First-principles data

crystal; space group; case; functional; remark; result
La5RuSe4; I4/m; -; HSE06; -; volume 28.6 Å³/atom
tetragonal In5Pd4Fe; P4/mmm, No. 123; -; PBEsol; -; volume 16.8 Å³/atom
monoclinic HfCdSi2O7; C2, No. 5; -; MACE-MPA-0 (machine-learned potential); -; bulk modulus 143 GPa
cubic BiCuCo; F-43m, No. 216; -; RPA@PBEsol; doubtful: it includes the strain energy of another functional's geometry; formation energy 0.55 eV/atom
monoclinic Ni3CoCa2; C2/m, No. 12; uniaxial strain ∥ [010]: +3.6%, transverse dimensions constant; r2SCAN; -; "density of states within about 0.4 eV of the Fermi level 0.749 states/eV per atom; spin polarisation near the Fermi level -8.63 %; largest spin moment on one atom 1.851 μB; energy relative to the unstrained cell 8.584 meV/atom; uniaxial stress, positive in tension 4.177 GPa"
orthorhombic Cd8SeTe7; Pmm2, No. 25; -; HSE06; -; "calculated smallest direct gap 1.390 eV; hole mass (harmonic mean over directions) 0.225 m_e"
orthorhombic Pb4SSeTe2; Imm2, No. 44; -; HSE06; -; volume 31.6 Å³/atom
cubic TiZnF6; Fm-3m, No. 225; -; PBEsol; -; "shear modulus (Hill average) 35.17 GPa; Young's modulus (Hill average) 93.91 GPa; elastic constant C11 202.1 GPa; elastic constant C12 41.15 GPa; elastic constant C44 18.67 GPa"